First-principles data

compound & symmetry & system & theory & result \\
\hline
Ga3AlRb4Si2Ge2 & Imm2 & +0.8% uniaxial strain along [001] & r2SCAN+SOC & theoretical minimum direct band gap 0.258 eV \\
TiSi2C3 & P3m1 & on the lattice of TaSi2C3 & DFT-r2SCAN & average nearest-neighbor distance 1.936 angstrom; mean distance between the titanium site and the 4 closest atoms 2.037 angstrom \\